First-principles data

hexagonal ordered Sc1.5In0.5N (P63/mmc); DFT (r2SCAN); atomic volume: 15 Å³/atom
orthorhombic TiVO4 (C2221); r²SCAN+U; atomic volume: 11 Å³/atom
monoclinic NdYBI8 (C2); DFT (r2SCAN); atomic volume: 49 Å³/atom
hexagonal Hf2GeAs (P63/mmc); DFT (r2SCAN); atomic volume: 20 Å³/atom